## amorphous InGaZnO4 quenched at 3 K/ps, O atom (bonded to 2 Ga and 2 Zn; 3.39 Å from the defect) at interstitial H (charge -1; as a hydroxyl; nearest metals Ga at 2.4 Å, Zn at 2.5 Å, Zn at 2.6 Å, In at 2.7 Å and In at 2.8 Å)
LAK on r2SCAN geometries results
remark: such values missed their lab check; a learned potential made the glass; metals trap two of the electrons, and in HSE06 such forms are almost never as stable as charge +1; includes a lasting rearrangement of the glass
electric quadrupole coupling constant C_Q of the O-17 nucleus: 2.54 MHz